Simulation summary

We ran PBEsol+D3(BJ) on Ag3ScAl2O6 (space group C2/m, no. 12) and found that its shear modulus (Hill average) is 53.94 GPa, its Young's modulus (Hill average) is 146.0 GPa, its highest zone-centre vibration of the computed cell is 692.1 cm⁻¹, its energy of mixing from AgAlO2 and AgScO2 in the R-3m structure is 24.28 meV/atom, its Poisson's ratio (Hill average) is 0.353 and its longitudinal speed of sound in a polycrystal is 6.166 km/s. When Ru3Ga2Al (space group Cmmm, no. 65) is calculated with PET-OMAD-S (machine-learned potential), the shear modulus (Hill average) is 93.39 GPa, the Young's modulus (Hill average) is 243.6 GPa, the Poisson's ratio (Hill average) is 0.304, the longitudinal speed of sound in a polycrystal is 5.820 km/s, the transverse speed of sound in a polycrystal is 3.088 km/s and the elastic Debye temperature is 433.9 K. When HfZrPd4In2 (space group P-6m2, no. 187) is calculated with PET-MAD-S 1.6 (machine-learned potential), the shear modulus (Hill average) is 44.37 GPa, the Young's modulus (Hill average) is 120.2 GPa, the elastic constant C11 is 215.5 GPa, the elastic constant C12 is 114.2 GPa, the elastic constant C13 is 87.60 GPa and the elastic constant C33 is 231.6 GPa. We ran PET-OMat-S (machine-learned potential) on CaAgGe2 (space group P21/m, no. 11) and found that its shear modulus (Hill average) is 22.17 GPa, its Young's modulus (Hill average) is 58.52 GPa, its Poisson's ratio (Hill average) is 0.320, its longitudinal speed of sound in a polycrystal is 3.880 km/s, its transverse speed of sound in a polycrystal is 1.998 km/s and its elastic Debye temperature is 238.0 K. We ran SevenNet-l3i5 (machine-learned potential) on CrMoRu6 (space group P-6m2, no. 187) and found that its shear modulus (Hill average) is 79.98 GPa, its Young's modulus (Hill average) is 220.0 GPa, its highest zone-centre vibration of the computed cell is 229.4 cm⁻¹, its energy of mixing from CrRu3 and MoRu3 in the P63/mmc structure is 3.631 meV/atom, its Poisson's ratio (Hill average) is 0.375 and its longitudinal speed of sound in a polycrystal is 5.977 km/s. We ran PET-OMat-S (machine-learned potential) on Cu4Si (space group I4/m, no. 87) and found that its shear modulus (Hill average) is 40.86 GPa, its Young's modulus (Hill average) is 111.7 GPa, its elastic constant C11 is 188.5 GPa, its elastic constant C12 is 113.8 GPa, its elastic constant C13 is 121.5 GPa and its elastic constant C33 is 165.1 GPa. When Al2TaNbO8 (space group Cm, no. 8) is calculated with PBEsol, the shear modulus (Hill average) is 79.94 GPa, the Young's modulus (Hill average) is 210.3 GPa and the Poisson's ratio (Hill average) is 0.315. When Y4SbP2Bi (space group P4/mmm, no. 123) is calculated with PET-OMat-S (machine-learned potential), the shear modulus (Hill average) is 40.51 GPa, the Young's modulus (Hill average) is 101.3 GPa, the highest zone-centre vibration of the computed cell is 202.3 cm⁻¹, the energy of mixing from Y4Sb3Bi and Y4P3Bi in the Pm-3m structure is 48.82 meV/atom, the Poisson's ratio (Hill average) is 0.250 and the longitudinal speed of sound in a polycrystal is 4.589 km/s.